DFT results

TM run on purple plague (Al2Au) (No. 225), -1% axial strain in the [110] direction finished: calculated Eg = 0.00 eV; vs expt.: unstrained Al2Au (Fm-3m): band gap 0 eV (a metal, no gap)
DFT (PBEsol) run on monoclinic TiW2ZrC4 (No. 12), +2.4% biaxial strain parallel to (001) finished: calculated Eg = 0.00 eV